Computed values

crystal  symmetry  case  functional  electron affinity [eV]
Li2AgBr3  C2/m  (010) surface, 18.0 Å film  PBE+D3(BJ)  3.3